First-principles data

LDA gives Li₂SnS₂O (space group P1) a calculated band gap of 1.47 eV.

HSE06 gives the Ba₂Pt₆SiAs(112̄0) surface (space group R3̄m) (film thickness 6.7 Å) a calculated band gap of 0.00 eV.

r²SCAN+rVV10 predicts that PbMn₂Cl₆ (space group P3̄1m) has a calculated band gap of 3.00 eV.

vdW-DF2 gives the ScHfP₂(112̄0) surface (space group R3̄m) (film thickness 12.9 Å) a calculated band gap of 0.00 eV.

HSEsol predicts that the (001) surface of RbO4I (space group I41/a) (9.7 Å film) has a calculated band gap of 4.79 eV.

HSE06 predicts that the WMoSi₂(110) surface (space group P4mm) (film thickness 13.4 Å) has a calculated band gap of 0.00 eV.

PBEsol gives the (100) surface of Ag2InGaSe2Te2 (space group C2) (6.2 Å film) (remark: doubtful: the cells may differ in a second way, such as a distortion that only some of them made, so their differences needn't come from the stated change) a calculated band gap of 0.43 eV.

HSE06 predicts that FeCoPd4Ni10 (space group C2/m) has a calculated band gap of 0.00 eV.

r²SCAN+rVV10 gives Ti₂C (space group P3̄m1) a calculated band gap of 0.00 eV.

HSE06 gives Sc₈Te₃Se (space group Amm2) a calculated band gap of 0.00 eV.

PBEsol gives TiNiGe₂ (space group P4/nmm) a calculated band gap of 0.00 eV.

mTASK gives the D019 Ni₃Al(101̄0) surface (film thickness 8.7 Å) a calculated band gap of 0.00 eV. Measurements on bulk Ni3Al (phase not stated) find a band gap of 0 eV (metallic, no gap).

SCAN predicts that ZrVN2 (space group P4/mmm) has a calculated band gap of 0.00 eV.

TASK gives NiAu4 (space group I4/m) a calculated band gap of 0.00 eV.

HSE06 predicts that the Sc₅RhAg₄(101) surface (space group P4/mmm) (film thickness 9.7 Å) has a calculated band gap of 0.00 eV.

HSE06 predicts that the (101) surface of EuRu2As2 (space group I4/mmm) (11.6 Å film) has a calculated band gap of 0.00 eV.

HISS gives the TiRuRhIn(110) surface (space group F4̄3m) (film thickness 4.4 Å) a calculated band gap of 0.00 eV.

HSE06 predicts that a (0001)-oriented slab of La₂Pd₆P (film thickness ~11 Å, plane indexed on the ordered lattice, Ni replacing the outermost Pd atoms) has a calculated band gap of 0.00 eV.

HISS predicts that the (010) surface of BiMnSe3 (space group P21/m) (5.5 Å film) has a calculated band gap of 0.00 eV.

HSE06 predicts that a (001)-oriented slab of Sc₂N (roughly 7 Å in thickness, outermost Sc sites occupied by Al) has a calculated band gap of 0.00 eV.

HSE06 predicts that the Al₅P₂Sb₃(100) surface (space group I4̄m2) (film thickness 4.2 Å) has a calculated band gap of 1.84 eV.

optB88-vdW predicts that the Li₂O(001) surface (space group P4₂/mnm) (film thickness 13.8 Å) has a calculated band gap of 3.18 eV. When bulk Li2O (Fm-3m) is measured, the band gap is 8.0 eV (single crystal).

r2SCAN gives a (112̄0)-oriented slab of CTa₂ (roughly 8 Å in thickness, outermost Ta sites occupied by Nb) a calculated band gap of 0.00 eV.

HSE06 predicts that the Ba₂CN₂Br₂(010) surface (space group C2/m) (film thickness 6.9 Å) has a calculated band gap of 3.84 eV.